DFT results

Task: estimate the anisotropic Eliashberg theory in r2SCAN result for Ga3 La1 Sr1 in Cmcm, no. 63 (spin-orbit: if heavy).
Answer: superconducting temperature by anisotropic Eliashberg theory in r2SCAN, with any correction for spin-orbit coupling 2.5 K

Task: estimate the anisotropic Eliashberg theory in r2SCAN result for Ni1 P1 Zr4 in P4/mcc, no. 124.
Answer: superconducting temperature by anisotropic Eliashberg theory in r2SCAN, with any correction for spin-orbit coupling 2.4 K

Task: estimate the anisotropic Eliashberg theory in r2SCAN result for Ba7 Pd5 in C2/m, no. 12.
Answer: superconducting temperature by anisotropic Eliashberg theory in r2SCAN, with any correction for spin-orbit coupling 0.0 K

Task: estimate the anisotropic Eliashberg theory in r2SCAN result for N1 Zn1 Zr3 in Cmcm, no. 63.
Answer: superconducting temperature by anisotropic Eliashberg theory in r2SCAN, with any correction for spin-orbit coupling 1.8 K

Q: What does anisotropic Eliashberg theory in r2SCAN give for Rh3Se8 in R-3?
A: The superconducting temperature by anisotropic Eliashberg theory in r2SCAN, with any correction for spin-orbit coupling is 0.0 K.

Task: estimate the anisotropic Eliashberg theory in r2SCAN result for Ga3 La1 Zn1 in I4mm, no. 107 (spin-orbit: if heavy).
Answer: superconducting temperature by anisotropic Eliashberg theory in r2SCAN, with any correction for spin-orbit coupling 0.0 K

Q: What does anisotropic Eliashberg theory in r2SCAN give for Ga2Se in P-3m1?
A: The superconducting temperature by anisotropic Eliashberg theory in r2SCAN, with any correction for spin-orbit coupling is 3.8 K.

Task: estimate the anisotropic Eliashberg theory in r2SCAN result for Cu1 La1 Mg4 in P-62m, no. 189.
Answer: superconducting temperature by anisotropic Eliashberg theory in r2SCAN, with any correction for spin-orbit coupling 0.0 K